DFT results

Formula  Case  Theory  Remark  Result
amorphous SiO2 surface bearing 4.1 OH groups per nm²  reaction MoF6 → MoF5* + F* at a full inhibitor layer of bis(dimethylamino)dimethylsilane (bound by SiMe2(NMe2)2 + H* → SiC4H12N* + C2H7N; 2.1 per nm²), supercell area of 1.45 nm²  HSE06-D3(BJ)//r2SCAN+rVV10  not checked against measurements; one patch of a glass that a learned potential made; the slab has a lower form  saddle-point energy relative to the isolated reactants 1.38 eV
amorphous Si3N4 with 4.3 NH2 and 4.3 NH per nm²  reaction [C4H10O3Si]H* + MoO2Cl2 → [C4H10O3Si]MoO2Cl* + HCl at a full inhibitor layer of butyltrihydroxysilane (bound by Si(nBu)(OH)3 + NH2* → SiC4H11O3* + NH3; 3.4 per nm²), less one molecule per cell,, 1.16 nm² cell  rev-vdW-DF2//r2SCAN+rVV10  not checked against measurements; its edge-sharing tetrahedra may be unusually reactive; one patch of a glass that a learned potential made; the reference layer relaxed to a lower form; the slab has a lower form  saddle-point energy relative to the isolated reactants -0.07 eV; reaction barrier from the adsorbed state 1.02 eV; reaction energy from the separated reactants to the adsorbed products -0.24 eV; ΔE_rxn (separated reactants → separated products) -0.25 eV
bare tungsten(110)  reaction Hf(NMe2)4 → C8H23HfN4* + H* (by C-H scission; Hf(NMe2)4 = tetrakis(dimethylamido)hafnium) at a full inhibitor layer of C6H6 (bound by C6H6 → C6H5* + ½ H2; 2.7 per nm²), less one molecule per cell,, supercell area of 1.48 nm²  optB88-vdW//r2SCAN+rVV10  not checked against measurements  saddle-point energy relative to the isolated reactants -0.60 eV; reaction barrier from the adsorbed state 0.49 eV; transition-state destabilization by the inhibitor (positive if raised), inhibited minus uninhibited surface at their respective best sites 2.32 eV; reaction energy from the separated reactants to the adsorbed products -1.82 eV
bare TiN(100) slab  reaction [CH3S]* + Ru(tmm)(CO)3 → [CH3S]Ru(tmm)(CO)2* + CO (Ru(tmm)(CO)3 = tricarbonyl(trimethylenemethane)ruthenium) at a full inhibitor layer of methanethiol (bound by MeSH → CH3S* + ½ H2; 6.2 per nm²), less one molecule per cell,, supercell area of 1.78 nm²  rev-vdW-DF2//r2SCAN+rVV10  not checked against measurements; an unconfirmed saddle  saddle-point energy relative to the isolated reactants 1.65 eV; reaction barrier from the adsorbed state 1.81 eV
bare Ru(0001)  reaction Hf(OtBu)4 → Hf(OtBu)3* + OtBu* (Hf(OtBu)4 = tetrakis(tert-butoxo)hafnium) at a full inhibitor layer of butanal (bound by butanal → C4H7O* + ½ H2; 3.8 per nm²), less one molecule per cell,, 1.57 nm² cell  r2SCAN+rVV10  not checked against measurements; an unconfirmed saddle; the inhibitors move aside, over an unknown barrier  saddle-point energy relative to the isolated reactants 0.92 eV; reaction barrier from the adsorbed state 2.18 eV; transition-state destabilization by the inhibitor (positive if raised), inhibited minus uninhibited surface at their respective best sites 3.36 eV